DFT results

silver bifluoride (P4/mmm, #123); r²SCAN+D4; m*_DOS,e 0.52 m_0; smallest vertical gap to the next band up among states near the conduction band edge 5.00 eV; electron effective mass in the lightest direction 0.50 m_0; maximum directional electron effective mass 0.54 m_0; vertical energy gap from the conduction band edge to the next band up 5.00 eV; valence-band DOS effective mass 6.57 m_0
K2Cu2SnTe4 (Fmm2); r²SCAN+rVV10; m*_DOS,e 0.36 m_0; electron effective mass in the lightest direction 0.33 m_0; maximum directional electron effective mass 0.46 m_0; vertical energy gap from the conduction band edge to the next band up 2.20 eV; valence-band DOS effective mass 1.49 m_0; minimum eigenvalue of the hole effective-mass tensor 0.33 m_0
ZrSnS3 (Pnma, #62); r²SCAN+rVV10; m*_DOS,e 2.83 m_0; electron effective mass in the lightest direction 0.31 m_0; maximum directional electron effective mass 11.4 m_0; vertical energy gap from the conduction band edge to the next band up 0.08 eV; valence-band DOS effective mass 1.25 m_0; minimum eigenvalue of the hole effective-mass tensor 0.60 m_0
HgScGaI6 (P312, #149); r²SCAN+rVV10; m*_DOS,e 1.08 m_0; electron effective mass in the lightest direction 0.72 m_0; maximum directional electron effective mass 0.77 m_0; vertical energy gap from the conduction band edge to the next band up 0.93 eV; valence-band DOS effective mass 2.32 m_0; minimum eigenvalue of the hole effective-mass tensor 0.57 m_0